Simulation summary

HgMg₃S₃Te (space group P3m1) by MACE-MPA-0 (machine-learned potential) -> bulk modulus 47 GPa
C₂₆H₁₂F₆P₂S₄ (space group P1̄) by PET-MAD-S 1.6+D3(BJ) (machine-learned potential) -> bulk modulus 11 GPa
Fe₃Mn₂Sn₃ (space group Pmmm) by MACE-MPA-0 (machine-learned potential) -> bulk modulus 96 GPa
CdCN2 (space group R-3m) by r2SCAN -> bulk modulus 99 GPa
InGaCl6 (space group C2) by HSE06+D3 -> bulk modulus 15 GPa
AlTa₅ (space group Cmmm) by EAM (force field) (remark: doubtful: it relaxed to a cell whose proportions differ from the given one's by over 8%) -> bulk modulus 161 GPa
Pd₃Ta (space group Pmmn) by PET-OMat-S (machine-learned potential) -> bulk modulus 209 GPa
TaCu3 (space group P-6m2) by HSE06 -> bulk modulus 132 GPa
Mg₂S₄SeZn₃ (space group I4̄m2) by SevenNet-l3i5+D3(BJ) (machine-learned potential) -> bulk modulus 68 GPa
Al₅Mn₂Re (space group Amm2) by SevenNet-l3i5 (machine-learned potential) -> bulk modulus 135 GPa
Ag2AlBiO4 (space group P2/m) by PBEsol -> bulk modulus 123 GPa
CaLi₂Sn₂Y (space group P3̄m1) by PBEsol -> bulk modulus 42 GPa
AlInNi₂Ta₂ (space group P4̄m2) by PBEsol -> bulk modulus 167 GPa
Ir₄Pd₃V (space group I4/mmm), in the unit cell of VIr₄Ni₃ by r2SCAN -> bulk modulus 487 GPa
BeSnPAs (space group Cc) by PBEsol -> bulk modulus 72 GPa
Fe4CoAl2 (space group R-3m) by MACE-MPA-0 (machine-learned potential) -> bulk modulus 151 GPa
Mo₈Nb₂Ta (space group C2/m) by PBEsol -> bulk modulus 256 GPa
Al₄CuNi₂ (space group R3m) by MACE-MPA-0 (machine-learned potential) -> bulk modulus 110 GPa
Co₂Cu₃Ni₃ (space group Pm) by PET-OMat-S (machine-learned potential) -> bulk modulus 179 GPa
AlB₃Sb₄ (space group Amm2) by r2SCAN -> bulk modulus 83 GPa
BaGe₂Ni (space group Cmcm) by SevenNet-l3i5 (machine-learned potential) -> bulk modulus 57 GPa
GeInO₃ (space group P3̄1m) by PBEsol -> bulk modulus 107 GPa
Cd₃HgS₃Se (space group Amm2) by Stillinger-Weber (force field) -> bulk modulus 61 GPa
CaO₆SeTi (space group P312) by r2SCAN -> bulk modulus 119 GPa
CrVO4-type GaO₄P (space group Cmcm) by SevenNet-l3i5+D3(BJ) (machine-learned potential) -> bulk modulus 110 GPa
Ba₅OSSb₂ (space group P4/mmm) by MACE-MPA-0 (machine-learned potential) -> bulk modulus 32 GPa
SeTe₅Y₄ (space group C2/m) by r2SCAN -> bulk modulus 34 GPa
Co₄FeNi₈ (space group C2/m) by MEAM (force field) -> bulk modulus 197 GPa
Zr3CuP (space group Cmcm) by PET-MAD-S 1.6 (machine-learned potential) -> bulk modulus 121 GPa
CoO₆Sb₂ (space group P3̄1m) by N12 -> bulk modulus 143 GPa
HgMg₃S₄ (space group Pmm2) by PET-OMat-S (machine-learned potential) -> bulk modulus 53 GPa
CoNiPtRh (space group Pmmm) by SevenNet-0 (machine-learned potential) -> bulk modulus 243 GPa